Computed values

[r²SCAN + spin-orbit coupling] Rb₃Y₂InS₆ (C2/m): valence spin splitting = 0.00 meV, valence spin splitting coefficient α = 0.00 eV Å, conduction spin splitting = 0.00 meV, conduction spin splitting coefficient α = 0.00 eV Å
[r²SCAN + spin-orbit coupling] Ac₃MoN₅ (I4/mcm): valence spin splitting = 0.00 meV, valence spin splitting coefficient α = 0.00 eV Å, conduction spin splitting = 0.00 meV, conduction spin splitting coefficient α = 0.00 eV Å
[r²SCAN + spin-orbit coupling] RbLaTe₂O₈ (C2/c): valence spin splitting = 0.00 meV, valence spin splitting coefficient α = 0.00 eV Å, conduction spin splitting = 0.00 meV, conduction spin splitting coefficient α = 0.00 eV Å
[r²SCAN + spin-orbit coupling] FrRb₅Zn₂O₅ (Cm): valence spin splitting = 1 meV, conduction spin splitting = 1 meV, conduction spin splitting coefficient α = 0.13 eV Å
[r²SCAN + spin-orbit coupling] Na₃Ag(CO₃)₂ (C2/m): valence spin splitting = 0.00 meV, valence spin splitting coefficient α = 0.00 eV Å, conduction spin splitting = 0.00 meV, conduction spin splitting coefficient α = 0.00 eV Å
[r²SCAN + spin-orbit coupling] B-niobia (C2/c): valence spin splitting = 0.00 meV, valence spin splitting coefficient α = 0.00 eV Å, conduction spin splitting = 0.00 meV, conduction spin splitting coefficient α = 0.00 eV Å
[r²SCAN + spin-orbit coupling] C11H10Cl2N2 (Cc): valence spin splitting = 0.00 meV, conduction spin splitting = 0.00 meV
[r²SCAN + spin-orbit coupling] C₁₁H₈BrN₃O (P1̄): valence spin splitting = 0.00 meV, valence spin splitting coefficient α = 0.00 eV Å, conduction spin splitting = 0.00 meV, conduction spin splitting coefficient α = 0.00 eV Å
[r²SCAN + spin-orbit coupling] arsenic(III) fluoride (AsF₃) (Pna2₁): valence spin splitting = 0.00 meV, conduction spin splitting = 6 meV
[r²SCAN + spin-orbit coupling] Rb₂AgLuF₆ (I4/m): valence spin splitting = 0.00 meV, valence spin splitting coefficient α = 0.00 eV Å, conduction spin splitting = 0.00 meV, conduction spin splitting coefficient α = 0.00 eV Å
[r²SCAN + spin-orbit coupling] C₁₀H₁₁CrNO₂ (P2₁/m): valence spin splitting = 0.00 meV, valence spin splitting coefficient α = 0.00 eV Å, conduction spin splitting = 0.00 meV, conduction spin splitting coefficient α = 0.00 eV Å
[r²SCAN + spin-orbit coupling] Ba₂GaTaO₆ (R3̄m): valence spin splitting = 0.00 meV, valence spin splitting coefficient α = 0.00 eV Å, conduction spin splitting = 0.00 meV, conduction spin splitting coefficient α = 0.00 eV Å
[r²SCAN + spin-orbit coupling] CsCaAlF₆ (Imma): valence spin splitting = 0.00 meV, valence spin splitting coefficient α = 0.00 eV Å, conduction spin splitting = 0.00 meV, conduction spin splitting coefficient α = 0.00 eV Å
[r²SCAN + spin-orbit coupling] RbIBrF (R3m): valence spin splitting = 0.00 meV, conduction spin splitting = 7 meV, conduction spin splitting coefficient α = 0.13 eV Å
[r²SCAN + spin-orbit coupling] Ca₂MgSn₃Te₆ (C2/m): valence spin splitting = 0.00 meV, valence spin splitting coefficient α = 0.00 eV Å, conduction spin splitting = 0.00 meV, conduction spin splitting coefficient α = 0.00 eV Å
[r²SCAN + spin-orbit coupling] CeTi₂O₆ (C2/c): valence spin splitting = 0.00 meV, valence spin splitting coefficient α = 0.00 eV Å, conduction spin splitting = 0.00 meV, conduction spin splitting coefficient α = 0.00 eV Å
[r²SCAN + spin-orbit coupling] HgInS (C2/m): valence spin splitting = 0.00 meV, valence spin splitting coefficient α = 0.00 eV Å, conduction spin splitting = 0.00 meV, conduction spin splitting coefficient α = 0.00 eV Å
[r²SCAN + spin-orbit coupling] C6PF15 (R-3): valence spin splitting = 0.00 meV, valence spin splitting coefficient α = 0.00 eV Å, conduction spin splitting = 0.00 meV, conduction spin splitting coefficient α = 0.00 eV Å
[r²SCAN + spin-orbit coupling] Ca3(BH4)3(BO3) (Cmc21): valence spin splitting = 0.00 meV, conduction spin splitting = 0.00 meV
[r²SCAN + spin-orbit coupling] aluminium monotelluride (AlTe) (R3m): valence spin splitting = 0.00 meV, conduction spin splitting = 0.00 meV, conduction spin splitting coefficient α = 0.19 eV Å
[r²SCAN + spin-orbit coupling] Tl4HfS4 (P-1): valence spin splitting = 0.00 meV, valence spin splitting coefficient α = 0.00 eV Å, conduction spin splitting = 0.00 meV, conduction spin splitting coefficient α = 0.00 eV Å
[r²SCAN + spin-orbit coupling] C₁₁H₁₃N₃O₃ (P2₁): valence spin splitting = 0.00 meV, conduction spin splitting = 0.00 meV
[r²SCAN + spin-orbit coupling] Cs2RbInAs2 (Ibam): valence spin splitting = 0.00 meV, valence spin splitting coefficient α = 0.00 eV Å, conduction spin splitting = 0.00 meV, conduction spin splitting coefficient α = 0.00 eV Å
[r²SCAN + spin-orbit coupling] SrCaCdP2 (Cmc21): valence spin splitting = 8 meV, valence spin splitting coefficient α = 0.36 eV Å, conduction spin splitting = 0.00 meV